[a collision-limit estimate on ωB97M-V//PBE0-D3(BJ)] gas-phase reaction Ti(MeCp)(OiPr)3 → Ti(MeCp)(OiPr)2 + OiPr (remark: not checked against measurements): log₁₀ of the upper-bound high-pressure-limit rate coefficient in s⁻¹ at 200 °C = -18.5, log₁₀ of the upper-bound high-pressure-limit rate coefficient in s⁻¹ at 300 °C = -11.7, log₁₀ of the upper-bound high-pressure-limit rate coefficient in s⁻¹ at 400 °C = -6.9
[RPBE-D3//r²SCAN+rVV10] AsH3 on 1L h-BN, free-standing, molecular adsorption, coverage 0.74 nm⁻² (remark: not checked against measurements): E_slab+ads − E_slab − E_ads,free = -0.21 eV